First-principles data

[HSE06] Zr4InB2Se in P-6m2, hexagonal, on the lattice of Zr4InC2Se: calculated energy band gap = 0.00 eV
[optB88-vdW] Al2PSb in R3m, +0.75% uniaxial strain along [0001]: total energy per atom referenced to zero strain = 0.506 meV per atom, uniaxial stress (tension positive) = 0.872 GPa
[r2SCAN] Hf2SiP3 in P-4m2, tetragonal: density of electronic states g(E) within roughly 0.2 eV on either side of the Fermi level = 0.250 states/eV per atom, polarization-averaged intraband plasma energy = 4.147 eV, in-plane Drude plasma frequency = 4.901 eV, c-axis Drude plasma frequency = 1.886 eV, direction-averaged ρλ = 20.92 10⁻¹⁶ Ω m², resistivity–mean free path product in the basal plane = 15.30 10⁻¹⁶ Ω m²
[r2SCAN] Ga4SiO8 in C2/m, monoclinic, +4.5% biaxial strain in the (001) plane (remark: without LO-TO splitting): highest-frequency Γ mode without LO–TO splitting = 869 cm-1
[PET-OMAD-S (machine-learned potential)] MgCd2C3N6 in C2/m, monoclinic: lattice thermal conductivity at 300 K, averaged over x, y and z = 4.671 W/m-K, κl,avg (300 K, no isotope scattering) = 4.699 W/m-K
[LDA] Al3NAs2 in P3m1, trigonal: calculated energy band gap = 0.00 eV
[HSE06] Cu2STe in P-4m2, tetragonal (remark: doubtful: it includes the strain energy of another functional's geometry): ΔHf = -0.11 eV atom⁻¹
[MACE-MPA-0 (machine-learned potential)] Mn6GaSn2Si3 in Cmmm, orthorhombic (remark: without LO-TO splitting): highest-frequency Γ mode without LO–TO splitting = 274 cm-1
[SevenNet-l3i5 (machine-learned potential)] Ba2As2O7 in Imma, orthorhombic: Hill shear modulus = 68.59 GPa, modulus of elasticity (Hill average) = 173.6 GPa, ω_max(Γ) of the simulation cell = 734.6 cm-1, ν_VRH = 0.265, isotropic aggregate VP = 6.022 km s⁻¹, transverse acoustic velocity vT in polycrystalline form = 3.403 km s⁻¹
[PBEsol] ScSi2TaO8 in I-4: C13 = 143.4 GPa, C33 = 332.3 GPa, C44 = 86.80 GPa, ν_VRH = 0.304, isotropic aggregate VP = 7.984 km s⁻¹, transverse acoustic velocity vT in polycrystalline form = 4.235 km s⁻¹
[EV93] In2AlGaTe6 in P1, triclinic (remark: doubtful): mean clamped-ion dielectric constant = 9.543, long-wavelength refractive index n∞ averaged over polarisation directions = 3.089
[r2SCAN] Ni3Sn-type Ni3In, +4.5% biaxial strain in the (11-20) plane: net spin moment = 0.29 μB/atom
[PBEsol] IrPdGe in P-62m, hexagonal: mean atomic volume = 14.8 Å^3/atom
[r2SCAN] Co3Ga2B2 in Cmmm, orthorhombic: ΔHf = -0.11 eV atom⁻¹
[HSE06] MgLu3O in Pm-3m, cubic: density of electronic states g(E) within roughly 0.2 eV on either side of the Fermi level = 0.448 states/eV per atom, Hill shear modulus = 51.71 GPa, modulus of elasticity (Hill average) = 126.3 GPa, C11 = 129.2 GPa, C12 = 48.63 GPa, C44 = 61.13 GPa
[HSE06] In2B3P2Sb3 in Imm2, orthorhombic, on the lattice of In2B3As2Sb3: calculated energy band gap = 0.00 eV